Simulation summary

compound & system & functional & remark & decadic logarithm of the barrier-crossing frequency per vacant site in s⁻¹ from the gas at 1 Torr and 25 °C & decadic logarithm of the barrier-crossing frequency per vacant site in s⁻¹ from the gas at 1 Torr and 250 °C & decadic logarithm of the barrier-crossing frequency per vacant site in s⁻¹ from the gas at 1 Torr and 600 °C \\
\hline
a-SiO$_2$ with F at an areal density of 4.1 × 10¹⁴ cm⁻² & etch step (*O)2SiF2 + FNO(g) → (*O)SiF3 + *ONO (FNO breaking the Si-O back bond; once the site has reacted with 1 HF), at the Si atom initially bonded to two F (1.56, 1.57 Å) and two O (1.60, 1.60 Å), 1.60 Å bond cleaved, 1.45 nm² surface cell & transition-state theory on RPBE//r2SCAN+rVV10 & r2SCAN+rVV10 missed its lab check on barriers; a lower path may exist; one patch of a glass that a learned potential made; one site of one small amorphous model; the surface is metastable, as it has a lower form & -14.0 & -7.7 & -4.1 \\